First-principles data

Sr3FeTa2O9 in C2/m was studied in r2SCAN+U, where its theoretical bandgap equals 1.5 eV.
double perovskite Cs2BiCuCl6 in Fm-3m was studied in HSE06, where its theoretical bandgap equals 2.1 eV.
Tl2DyHoSe4 in P2/m was studied in HSE06 (remark: 4f levels left out), where its theoretical bandgap equals 1.7 eV.
Within HSE06, KLi6BiO6 in R-3m is found to have a theoretical bandgap of 3.2 eV.
EuMnOSe in Cmc2_1 was studied in HSE06, where its theoretical bandgap equals 1.9 eV.
LaNi2Si2N in I4/mmm was studied in r2SCAN, where its theoretical bandgap equals 0.0 eV.
Li4FeSi2O7 in Cc was studied in HSE06, where its theoretical bandgap equals 3.9 eV.
ZnCrSF5 in P1 was studied in r2SCAN+U, where its theoretical bandgap equals 1.6 eV.
Ag2SbTe2 in Pm was studied in r2SCAN+rVV10, where its theoretical bandgap equals 0.0 eV.
Within r2SCAN, Mg2Pt3Zn in Cmmm is found to have a theoretical bandgap of 0.0 eV.
C4H10HgS2 in C2/c was studied in HSE06, where its theoretical bandgap equals 4.0 eV.
Within HSE06, NaAsP2O8 in C2/m is found to have a theoretical bandgap of 4.6 eV.
Within HSE06, K2NaPmBr6 in P2_1/c (remark: 4f levels left out) is found to have a theoretical bandgap of 5.6 eV.
Within HSE06, Ge4As2Te7 in R-3m is found to have a theoretical bandgap of 0.3 eV.
Within HSE06, Cs3Ge2Br3Cl4 in Imm2 is found to have a theoretical bandgap of 1.8 eV.
Within HSE06, SrZrV2O8 in P-3m1 is found to have a theoretical bandgap of 4.6 eV.
Within HSE06, W3MoTe6Se2 in P-6m2 is found to have a theoretical bandgap of 0.3 eV.
Y3Pd4Ge4 in Immm was studied in r2SCAN, where its theoretical bandgap equals 0.0 eV.
Within HSE06, TmInSnBr6 in P312 (remark: 4f levels left out) is found to have a theoretical bandgap of 3.5 eV.
Within r2SCAN, Ti4Fe2Si5 in Ibam is found to have a theoretical bandgap of 0.0 eV.
Within r2SCAN, Hf2Pd5Pt in Pbam is found to have a theoretical bandgap of 0.0 eV.
Within HSE06, Ba3CaRh2O9 in P-3m1 is found to have a theoretical bandgap of 0.3 eV.
PbAsF5 in P1 was studied in HSE06, where its theoretical bandgap equals 5.7 eV.
Cs4CdZnPb2 in C2/m was studied in r2SCAN, where its theoretical bandgap equals 0.6 eV.